Computed values

crystal & system & functional & remark & ⟨ICOHP⟩ of intact Ge–Ge back bonds, before modification, surface Ge sites taking up 1 added Br [eV] & ICOHP_avg,after of retained Ge–Ge back bonds for surface Ge coordinated by 1 added Br [eV] \\
\hline
HBr/Ge(100) at a coverage of 0.8 HBr per nm², starting from the clean p(2×2) buckled-dimer surface & 1.28 nm² slab cell & r²SCAN+rVV10 & from a provisional projection & -4.58 & -4.95 \\